First-principles data

1. β-gallium(III) oxide (space group C2/m), defect pair of silicon replacing gallium and nitrogen replacing oxygen (Si_Ga–N_O), charge 0, at a 4-fold site of O and a 4-fold site of Ga, Cs symmetry, atom: the defect's Si, with 3 O and 1 N as neighbours: DFT (r2SCAN) maximum eigenvalue of the atom's 3×3 on-site Hessian block (all other atoms frozen) 39.9 eV/Å², second-largest eigenvalue of the single-atom Hessian (all other atoms frozen) 39.3 eV/Å², smallest eigenvalue of the on-site force-constant matrix with all other atoms held fixed 33.9 eV/Å²